First-principles data

When BiTeSeCl4 (P-1) is calculated with rev-vdW-DF2, the atomic volume is 31.1 Å³/atom.